First-principles data

## GeGaSbSe (P3m1), sheet, 2 layers
r²SCAN+D3(BJ) results
remark: doubtful
electron affinity: 4.29 eV

## hexagonal HgP2 (P63/mmc), Ag_Hg, 25% Ag doping
r²SCAN results
mean distance from the doped site to its 12 nearest neighbours: 3.046 Å
change in volume per atom: -7.844 %